First-principles data

Within r²SCAN+rVV10, Al2O [I4_1/amd, no. 141] (same cell size and shape as Sc2O) is found to have a density of states within about 0.2 eV of the Fermi level of 0.291 states/eV per atom.

Within PBEsol, Ce2Se2BrCl [P-4m2] (+1% uniaxial strain along [001]) is found to have a density of states within about 0.2 eV of the Fermi level of 2.838 states/eV per atom, a spin polarisation near the Fermi level of 97.83 %, a largest spin moment on one atom of 0.936 μB, an energy relative to the unstrained cell of 0.747 meV/atom and a uniaxial stress, positive in tension of 1.156 GPa.

Within r²SCAN+rVV10, Sn2NbTe6 [C2/m, no. 12] is found to have a density of states within about 0.2 eV of the Fermi level of 0.451 states/eV per atom.

Hg2Cd2S3Te [Pmmm, no. 47] was studied in TM, where its density of states within about 0.2 eV of the Fermi level equals 0.213 states/eV per atom.